With DFT (PBEsol), we obtain for Cu3Sn (space group P63/mmc) ((11-20) plane strained biaxially by +2.4%) (remark: doubtful) a refractive index at 589 nm of 2.788 and an extinction coefficient at 589 nm of 4.366.
Calculations on Fe5Al3 (space group Cmmm) (+1.5% uniaxial strain parallel to [001]) with DFT (PBEsol) yield a refractive index at 589 nm of 3.274 and a refractive index at 193 nm of 1.840.
Calculations on Pt2Se3 (space group Cmcm) with TASK (remark: doubtful) yield a refractive index at 589 nm of 3.043.
Calculations on SrCoHgGa2 (space group P4/mmm) with DFT (LDA) (remark: doubtful) yield a refractive index at 589 nm of 4.227.
Calculations on V3Nb5 (space group P4/mmm) with DFT (r2SCAN) (remark: doubtful: two programs disagree under PBEsol) yield a refractive index at 589 nm of 3.236, an extinction coefficient at 589 nm of 3.424 and an extinction coefficient at 193 nm of 2.766.
Calculations on Zr2Ru6C (space group Fm-3m) with DFT (r2SCAN) (remark: doubtful: two programs disagree under PBEsol) yield a refractive index at 589 nm of 3.882 and an extinction coefficient at 589 nm of 2.646.
Calculations on BaV4O6 (space group P4/mmm) with DFT (r2SCAN) yield a refractive index at 589 nm of 2.469, a refractive index at 193 nm of 1.737 and an extinction coefficient at 193 nm of 0.971.
Calculations on Ba2Sc2Sn2O (space group I4/mmm) with DFT (PBEsol) (remark: doubtful) yield a refractive index at 589 nm of 2.768.
Calculations on CsAgBr2Cl (space group I4/mmm) with DFT (PBEsol) yield a refractive index at 589 nm of 1.022, an extinction coefficient at 589 nm of 1.057, a refractive index at 193 nm of 2.119, an extinction coefficient at 193 nm of 0.618 and a lowest optical phonon at the zone centre (negative if imaginary) of 22.37 cm⁻¹.
With DFT (PBEsol), we obtain for ZrIrCuAl (space group P-43m) (remark: doubtful: two programs disagree under PBEsol) a refractive index at 589 nm of 3.412.
Calculations on GeSiO3 (space group Pm-3m) (on the lattice of GeTiO3) with DFT (r2SCAN) (remark: doubtful: two programs disagree under PBEsol) yield a refractive index at 589 nm of 2.718.
With DFT (r2SCAN), we obtain for AlW4Mo5 (space group P4/mmm) (remark: doubtful: two programs disagree under PBEsol) a refractive index at 589 nm of 3.633, an extinction coefficient at 589 nm of 4.123 and an extinction coefficient at 193 nm of 3.221.
With DFT (r2SCAN), we obtain for CoFeBi2O8 (space group Cmmm) (P = 3 GPa) a refractive index at 589 nm of 2.689, a refractive index at 193 nm of 1.514 and an extinction coefficient at 193 nm of 0.980.
Calculations on Sr2InAg4Ga3 (space group P-4m2) with DFT (r2SCAN) yield a refractive index at 589 nm of 1.308, a refractive index at 193 nm of 1.007 and an extinction coefficient at 193 nm of 1.673.
Calculations on PdO2F5 (space group P1) (P = 1.5 GPa) with r2SCAN+D3(BJ) (remark: doubtful) yield a refractive index at 589 nm of 1.714 and an extinction coefficient at 589 nm of 0.742.
With DFT (PBEsol), we obtain for NiPt3Si8 (space group Pm-3m) ((110) plane strained biaxially by -1.2%) (remark: doubtful) a refractive index at 589 nm of 3.586 and an extinction coefficient at 589 nm of 2.187.
With DFT (r2SCAN), we obtain for HgSnSe (space group P4/nmm) (remark: doubtful) a refractive index at 589 nm of 4.460 and an extinction coefficient at 589 nm of 3.326.
Calculations on AgSbS2 (space group Pma2) with TM (remark: doubtful) yield a refractive index at 589 nm of 2.929.
Calculations on InB3NP3 (space group Pm) (at 12 GPa) with DFT (r2SCAN) (remark: doubtful) yield a refractive index at 589 nm of 3.167 and an extinction coefficient at 589 nm of 2.327.
With rev-vdW-DF2, we obtain for Hf2PtS6 (space group R-3) (P = 2 GPa) (remark: doubtful) a refractive index at 589 nm of 3.855 and an extinction coefficient at 589 nm of 1.157.
With rev-vdW-DF2, we obtain for GeSe (space group I4/mmm) (remark: doubtful) a refractive index at 589 nm of 4.585. When GeSe (Pnma) is measured, the refractive index is 4.25 (at 589 nm).
With r2SCAN+D3(BJ), we obtain for HfS2 (space group P-6m2) (remark: doubtful) a refractive index at 589 nm of 3.230 and an extinction coefficient at 589 nm of 0.902. As measured, HfS2 (P-3m1) has a refractive index of 2.49.
With DFT (PBEsol), we obtain for CuNbSe3 (space group R-3) (remark: doubtful: two programs disagree under PBEsol) a refractive index at 589 nm of 2.306.
Calculations on Nb ((110) plane strained biaxially by +1.6%) with DFT (r2SCAN) (remark: doubtful: two programs disagree under PBEsol) yield a refractive index at 589 nm of 2.955. In the lab, unstrained Nb (Im-3m) shows a refractive index of 2.89 (at 506 nm).